DFT results

[r2SCAN with HSE06's shift] a-N50O7Si43 (ρ = 2.838 g/cm³) (remark: a learned potential made the glass; this method failed a lab check: refractive index): index of refraction at 633 nm = 2.040
[r2SCAN with HSE06's shift] a-Si–C–N–H (25 at.% Si, 8 at.% C, 27 at.% N and 40 at.% H, ρ = 2.285 g/cm³) (remark: a learned potential made the glass; this method failed a lab check: refractive index): index of refraction at 633 nm = 1.993
[r2SCAN with HSE06's shift] amorphous C81B19 at 2.933 g/cm³ (remark: a learned potential made the glass; this method failed a lab check: refractive index): index of refraction at 633 nm = 3.309
[r2SCAN with HSE06's shift] a-Zn0.64Si0.3In0.06O1.33 (remark: a learned potential made the glass): index of refraction at 633 nm = 1.799
[r2SCAN with HSE06's shift] a-Zn0.5Ga0.26Al0.24O1.25 (remark: a learned potential made the glass): index of refraction at 633 nm = 1.868
[r2SCAN with HSE06's shift] amorphous Zn47Hf24Sn23In6 oxide (remark: a learned potential made the glass): index of refraction at 633 nm = 2.059
[r2SCAN with HSE06's shift] a-B–N–H (46 at.% B, 46 at.% N and 8 at.% H, ρ = 2.595 g/cm³) (remark: a learned potential made the glass; this method failed a lab check: refractive index): index of refraction at 633 nm = 2.126
[r2SCAN with HSE06's shift] a-Zn0.52Ga0.21W0.2Si0.07O1.575 (remark: a learned potential made the glass): index of refraction at 633 nm = 1.871